DFT results

We ran r2SCAN on CdIn2HfO6 in R3 and found that its lowest optical phonon at the zone centre (negative if imaginary) is 103.5 cm⁻¹, its mean electronic relative permittivity is 4.388, its long-wavelength refractive index (mean over directions) is 2.095 and its birefringence (extraordinary less ordinary index) is -0.071.

When Sn6Si3Ge in R3m (at 6 GPa) is calculated with N12, the lowest optical phonon at the zone centre (negative if imaginary) is 25.28 cm⁻¹.

We ran PBEsol on CdZn2Te3 in Cc and found that its lowest optical phonon at the zone centre (negative if imaginary) is 35.13 cm⁻¹.

When RhAu in I41/amd is calculated with vdW-DF, the lowest optical phonon at the zone centre (negative if imaginary) is 107.7 cm⁻¹.

We ran HISS on LiLaSTe in P3m1 and found that its lowest optical phonon at the zone centre (negative if imaginary) is 87.65 cm⁻¹.

When Cd4S3Se in I4/mmm (-2% [100] uniaxial strain) is calculated with r2SCAN, the lowest optical phonon at the zone centre (negative if imaginary) is 48.81 cm⁻¹.

When V2Ni in P-3m1 is calculated with r2SCAN, the lowest optical phonon at the zone centre (negative if imaginary) is 138.2 cm⁻¹.

We ran PBEsol on Li2BaCaSb2 in P-3m1 and found that its lowest optical phonon at the zone centre (negative if imaginary) is 71.75 cm⁻¹.

We ran PBEsol on chalcopyrite cadmium germanium diphosphide (-1.5% [001] uniaxial strain) and found that its lowest optical phonon at the zone centre (negative if imaginary) is 59.33 cm⁻¹.

When In2Ga2S3Se in P3m1 (at 4.5 GPa) is calculated with rVV10, the lowest optical phonon at the zone centre (negative if imaginary) is 31.22 cm⁻¹.

We ran PET-MAD-S 1.6 (machine-learned potential) on In2Al2N3As in Pm ((001) plane strained biaxially by -3%, remaining dimensions unchanged) and found that its lowest optical phonon at the zone centre (negative if imaginary) is 61.83 cm⁻¹.

When ScGaAl2N4 in P2/m is calculated with PET-OMAD-S (machine-learned potential), the lowest optical phonon at the zone centre (negative if imaginary) is 155.4 cm⁻¹, the mean lattice thermal conductivity at 300 K is 10.06 W/(m K) and the mean lattice thermal conductivity at 300 K with a single isotope of each element is 10.09 W/(m K).

We ran PET-MAD-S 1.6 (machine-learned potential) on Sr2IrZn in Amm2 and found that its lowest optical phonon at the zone centre (negative if imaginary) is 82.24 cm⁻¹.

We ran AM05 on Mg3Sc2Fe in P4/mmm and found that its lowest optical phonon at the zone centre (negative if imaginary) is 101.1 cm⁻¹.

We ran PBEsol on CuIn2PSe2 in I-4m2 (at 4 GPa) and found that its lowest optical phonon at the zone centre (negative if imaginary) is 39.07 cm⁻¹.

We ran rVV10 on TiSnTaS6 in P3m1 and found that its lowest optical phonon at the zone centre (negative if imaginary) is 22.93 cm⁻¹.